Calculated properties

At the N12 level, a neutral indium vacancy defect (site 1 of 6) in In₆P₄AsSb in P3m1 (supercell size: 36 atoms, reference: pure elements) (remark: doubtful) shows a formation energy E_f of 4.03 eV. At the DFT (PBEsol) level, a neutral oxygen vacancy defect (next to 1 Al and 1 Zr) in Sr₃ZrAl₂O₉ in P3̄m1 (supercell size: 45 atoms, reference: pure elements) shows a formation energy E_f of 0.18 eV. According to r2SCAN meta-GGA, a neutral lanthanum vacancy defect (next to 4 Ba and 8 La) in BaLa₄ in I4/mmm (25-atom supercell, La-rich conditions) has a formation energy E_f of 1.32 eV. At the r2SCAN meta-GGA level, a neutral Rh vacancy (site 2 of 3) in Mo3Rh5 in Amm2 (32-atom cell, Rh-rich) shows a formation energy E_f of 2.74 eV. At the r2SCAN meta-GGA level, a neutral silver vacancy defect in Rh₂AgGa₂ in P4/mbm (supercell size: 30 atoms, reference: pure elements) shows a formation energy E_f of 0.34 eV. According to WC, a neutral Na-on-Ta antisite (site 2 of 2) in NaSr2Ta3O9 in P-3m1 (30-atom cell, from the pure elements) (remark: doubtful: it includes the strain energy of another functional's geometry) has a formation energy E_f of 1.27 eV. According to r²SCAN+D3(BJ)-ATM, a neutral Zr-on-Zn antisite (site 1 of 2) in HfZr12Zn3 in P4/mmm (32-atom cell, from the pure elements) has a formation energy E_f of 1.56 eV. At the SevenNet-l3i5+D3(BJ) (machine-learned potential) level, neutral antisite gallium on the antimony sublattice (site 1 of 4) in Ga₂AlSb₃ in Pmm2 (supercell size: 24 atoms, reference: pure elements) shows a formation energy E_f of 0.79 eV. According to r2SCAN meta-GGA, a neutral Hf vacancy (site 3 of 4) in Hf4Zr2C3N3 in Pmm2 (24-atom cell, from the pure elements) has a formation energy E_f of 6.21 eV. According to r2SCAN meta-GGA, a neutral Ru-on-Ga antisite in Ru2PtGa4 in I4/mmm (28-atom cell, from the pure elements) has a formation energy E_f of 1.98 eV. At the TM level, a neutral Pt vacancy in CuPtSb in F-43m (24-atom cell, from the pure elements) (remark: doubtful: it includes the strain energy of another functional's geometry) shows a formation energy E_f of 1.41 eV. At the TM level, a neutral P vacancy in Sc2PAs in R-3m (28-atom cell, from the pure elements) (remark: doubtful: it includes the strain energy of another functional's geometry) shows a formation energy E_f of 3.28 eV. At the optPBE-vdW level, neutral antisite gallium on the indium sublattice (site 3 of 3) in In₅GaSb₆ in P2 (supercell size: 24 atoms, reference: pure elements) shows a formation energy E_f of 0.01 eV. At the SG4 level, a neutral N vacancy (site 1 of 5) in InGa5N5As in Cm (36-atom cell, from the pure elements) (remark: doubtful: it includes the strain energy of another functional's geometry) shows a formation energy E_f of 1.55 eV. According to SevenNet-0 (machine-learned potential), a neutral gold vacancy defect in Sr₂Au₃Ga₆ in P31m (supercell size: 33 atoms, reference: pure elements) has a formation energy E_f of 1.05 eV. At the r²SCAN+D3(BJ)-ATM level, a neutral palladium vacancy defect (site 1 of 5) in VPd₁₄Ga in P4/mmm (supercell size: 32 atoms, reference: pure elements) shows a formation energy E_f of 1.41 eV.